First-principles data

Within r²SCAN, one impact of a neutral 25 eV Xe atom on initially bare Si(100), with buckled dimers (p(2×2)), after adding 10.2 Cl per nm² (incident along the normal, on a line that passes 1.55 Å from Cl 0.7 Å below the top and 1.81 Å from Cl 1.9 Å below the top, slab at 0 K) (remark: not checked against measurements; one trajectory, not a mean) is found to have an energy of the relaxed post-impact slab and all outgoing species at rest, relative to the initial slab plus the isolated projectile of 3.05 eV.
Within r²SCAN, one impact of a neutral 50 eV Ar atom on fluorinated monoclinic HfO2(-111), with 18.3 F per nm² (incident at 75° from the normal, on a line that passes 0.66 Å from F 1.8 Å above the top and 1.29 Å from F 1.0 Å above the top, slab at 0 K) (remark: not checked against measurements; one trajectory, not a mean) is found to have an energy of the relaxed post-impact slab and all outgoing species at rest, relative to the initial slab plus the isolated projectile of 1.37 eV.
Within PBEsol on r²SCAN geometries, one impact of a neutral 5 eV O atom on reconstructed bare β-Si3N4(0001) (normal incidence, aimed 0.1 Å from the highest Si atom, along a line passing 0.10 Å from Si 0.6 Å below the top and 1.66 Å from N at the top, slab at 0 K) (remark: not checked against measurements; one trajectory, not a mean) is found to have a permanent energy change from the O impact (relaxed slab with the O and any ejected species at rest, vs. untouched slab and free projectile) of -4.17 eV.
One impact of a neutral 25 eV Kr atom on Mo(110), with half a layer of O in threefold hollows (2×1) (incident along the normal, aimed at a point 0.1 Å from the highest Mo atom, on a line that passes 1.77 Å from O 1.1 Å above the top and 1.78 Å from O 1.1 Å above the top, slab at 0 K) was studied in RPBE on r²SCAN geometries (remark: not checked against measurements; one trajectory, not a mean), where its energy of the relaxed post-impact slab and all outgoing species at rest, relative to the initial slab plus the isolated projectile equals 0.37 eV.